## diamond cubic elemental silicon
HSE06 results
computed VBM–CBM gap: 1.21 eV
experiment: band gap = 1.12 eV (cubic, 298 K)

## Li4Cd2SiGeO8 (space group Pm)
LDA results
computed VBM–CBM gap: 2.67 eV

## γ-YDS(010) surface, 5.4 Å slab
PBEsol results
computed VBM–CBM gap: 3.76 eV

## KNaTe(001) surface (space group Pnma), 9.4 Å slab
PBE+D4 results
computed VBM–CBM gap: 1.77 eV

## HfTiO4 (hafnium titanate) (space group P2/c)
LAK results
computed VBM–CBM gap: 3.54 eV
experiment: HfTiO4 (orthorhombic, Pbcn): optical gap = 3.42 eV (nanostructure, nanocrystalline sputtered film, allowed indirect transition, optical transmission)

## Sr2ZrTiO6 (space group I4/m)
PBEsol results
computed VBM–CBM gap: 2.59 eV

## LiOsO3 (lithium osmate) (space group R-3c), (11-20) facet, 7.6 Å slab
PBEsol results
computed VBM–CBM gap: 0.00 eV

## In2AlP2As(010) surface (space group Cm), 10.3 Å slab
PBE0@PBE results
computed VBM–CBM gap: 2.35 eV

## SrHfTaNbO8 (space group Cm)
PBE results
computed VBM–CBM gap: 3.17 eV

## Mo2Te3S (space group Cm), sheet, 3 layers
HSE06@PBE results
computed VBM–CBM gap: 0.80 eV

## BiSb3Ta4Se16, sheet
WC results
computed VBM–CBM gap: 0.00 eV

## Re2S3Se (space group P3m1)
HSE06 results
computed VBM–CBM gap: 0.00 eV